Simulation summary

GGA-PBE predicts that orthorhombic TiTaSiGe (space group Pmmm) has a maximum first-shell Si–neighbour separation r_max of 3.028 angstrom.
PET-OMat-S (machine-learned potential) gives monoclinic CdZn₂Te₃ (space group Cm) (ordered, space group Cm, 39% unlike pairs) a formation energy of -0.46 eV atom⁻¹.
PBE+D3 gives tetragonal RbPbI₂Br (space group P4/mmm) (at a pressure of 3 GPa) a theoretical lowest direct bandgap of 0.656 eV.
PBE+D3(BJ) gives monoclinic ordered W₀.₅Mo₀.₅Se₀.₂₅S₁.₇₅ (space group Cm) a minimum first-shell coordination distance d_min of W of 2.401 angstrom and a maximum first-shell W–neighbour separation r_max of 2.529 angstrom.
Measurements on SiO2 (phase not stated) find a band gap of 9.0 eV (300 K). GGA-PBE predicts that SiO2 (space group Pna21) has a theoretical energy band gap of 5.61 eV.
PET-OMat-S (machine-learned potential) gives NiAs-type titanium monoselenide (remark: without LO-TO splitting) a highest-frequency Γ mode without LO–TO splitting of 259 cm-1.
GGA-PBEsol gives tetragonal In₂MnSnTe₄ (space group I4̄2m) a volume of 29.1 Å3/atom.
GGA-PBEsol gives orthorhombic ordered Mg₀.₇₅Zn₀.₂₅O (space group Pmm2) (-0.75% isotropic strain within the (010) plane) a maximum first-shell O–neighbour separation r_max of 2.128 angstrom and an out-of-plane strain ε⊥ for the (010) orientation of 0.564 %.